DFT results

formula	symmetry	system	functional	remark	result
Ba5Se4S	Immm	Se vacancy, site 4j at 0.5 0 0.3	r2SCAN+rVV10 with HSE06 band edges	further charges may be stable	unpaired electrons (charge +2) 0.00; unpaired electrons (charge +1) 1; unpaired electrons (charge 0) 0.00
Mg$_2$HgZnSe$_4$	I$\bar{4}$2m, No. 121	vacant Mg site	r2SCAN+rVV10 with HSE06 band edges	-	unpaired electrons (charge +2) 0.00; unpaired electrons (charge 0) 0.00; unpaired electrons (charge -1) 1; unpaired electrons (charge -2) 0.00
HfO$_2$	P4$_2$/nmc, No. 137	vacant Hf site	r2SCAN with HSE06 band edges	-	unpaired electrons (charge +2) 0.00; unpaired electrons (charge +1) 1; unpaired electrons (charge 0) 0.00; unpaired electrons (charge -1) 1; unpaired electrons (charge -2) 0.00; unpaired electrons (charge -4) 0.00
beta-Li$_3$PO$_4$	-	C substituting for O, 4b position, fractional coordinates 0.21, 0.69, 0.4	r2SCAN with HSE06 band edges	-	unpaired electrons (charge -2) 0.00